First-principles data

DFT-PBE gives Rb2NaAgTe2 (Pccm, #49) a calculated band gap of 1.29 eV.
DD-r²SCANH predicts that NaHSO4 (Cc, #9) has an excess of the least direct gap over the band gap by DD-r2SCANH of 0.02 eV.
r²SCAN+U gives CuVF8 (P2/c, #13) a density of 3.52 g/cm³ and an energy above competing phases of 20 meV/atom.
r²SCAN+rVV10 gives BiSiS3 (Pc, #7) an energy of formation of -0.56 eV/atom.